Within PBEsol, ordered Si-for-P substitution (1 per 8 P sites) in InP in F$\bar{4}$3m (modeled as electrically neutral In$_{8}$P$_{7}$Si in a F$\bar{4}$3m cell) is found to have a mean lattice constant a (of the host's cell) of 5.896 Å.